Computed values

Calculations on La3Te2S (space group #164) (under 4 GPa pressure) with LDA yield a density of electronic states g(E) within roughly 0.2 eV on either side of the Fermi level of 0.604 states/eV per atom.

With HISS, we obtain for CrFeCoSi (space group #216) a density of electronic states g(E) within roughly 0.2 eV on either side of the Fermi level of 0.410 states/eV per atom, a spin polarisation in the vicinity of the Fermi level of 26.95 % and a maximum local spin moment of 3.274 μB.

Calculations on ordered Mg0.5Zn0.5Pd (space group #123) with LDA yield a density of electronic states g(E) within roughly 0.2 eV on either side of the Fermi level of 0.223 states/eV per atom and an avg. Fermi velocity v_F of 10.49 10⁵ m/s.

With LDA, we obtain for LaRhP (space group P63/mmc) (remark: doubtful: the average over energy may be far from the value at the Fermi level itself, and can even change the other way) a density of electronic states g(E) within roughly 0.2 eV on either side of the Fermi level of 0.887 states/eV per atom.

With r2SCAN+D3(BJ), we obtain for Zr3TiP2Te4 (space group Pm) (on the lattice of Zr3TiP2Se4) a density of electronic states g(E) within roughly 0.2 eV on either side of the Fermi level of 0.401 states/eV per atom.

With LDA, we obtain for CaRhSi3 (space group I4mm) a density of electronic states g(E) within roughly 0.2 eV on either side of the Fermi level of 0.371 states/eV per atom.

Calculations on SrPt2GeAl (space group #119) with PBEsol yield a density of electronic states g(E) within roughly 0.2 eV on either side of the Fermi level of 0.467 states/eV per atom, a Voigt–Reuss–Hill shear modulus of 30.21 GPa, an E_Hill of 82.76 GPa, an elastic stiffness constant C11 of 142.2 GPa, an elastic stiffness constant C12 of 78.72 GPa and an elastic stiffness constant C13 of 92.48 GPa.

Calculations on ScAuZnAl (space group #216) with PBEsol+SOC yield a density of electronic states g(E) within roughly 0.2 eV on either side of the Fermi level of 0.304 states/eV per atom, an avg. Fermi velocity v_F of 7.711 10⁵ m/s, a Voigt–Reuss–Hill shear modulus of 35.83 GPa, an E_Hill of 97.34 GPa, an elastic stiffness constant C11 of 137.2 GPa and an elastic stiffness constant C12 of 103.4 GPa.

With PBEsol, we obtain for HfMg5 (space group #65) a density of electronic states g(E) within roughly 0.2 eV on either side of the Fermi level of 0.655 states/eV per atom.

With PBEsol, we obtain for ordered GaSb0.75As0.25 (space group #160) a density of electronic states g(E) within roughly 0.2 eV on either side of the Fermi level of 0.038 states/eV per atom.

Calculations on SrCaPtAl (space group #160) with AM05 yield a density of electronic states g(E) within roughly 0.2 eV on either side of the Fermi level of 0.767 states/eV per atom, an avg. Fermi velocity v_F of 4.326 10⁵ m/s, a ħω_p (directional average) of 4.273 eV, a ħω_p,ab of 4.604 eV, a Drude ħω_p (c-axis component) of 3.519 eV and a mean ρ_0 × λ over crystal directions of 15.43 10⁻¹⁶ Ω m².

Calculations on WVSe2Te2 (space group #156) with HSE06 yield a density of electronic states g(E) within roughly 0.2 eV on either side of the Fermi level of 0.057 states/eV per atom, a spin polarisation in the vicinity of the Fermi level of 97.69 % and a maximum local spin moment of 1.308 μB.